1. GaAl3B2As6 in Cm: r2SCAN+rVV10 harmonic average of the effective mass of holes over crystal directions 0.237 mₑ
2. Mg3O3SZn in Amm2, orthorhombic: PBEsol (remark: doubtful) harmonic average of the effective mass of holes over crystal directions 0.530 mₑ
3. 4H-I2Pb, 2D form, 1 layer: PBE+D3(BJ) harmonic average of the effective mass of holes over crystal directions 1.160 mₑ
4. Bi4CdS8Zn in I-4, tetragonal: PBE harmonic average of the effective mass of holes over crystal directions 1.346 mₑ, energy relative to the composition-weighted average of Bi2CdS4 and Bi2ZnS4 in their I-42d forms 3.483 meV/atom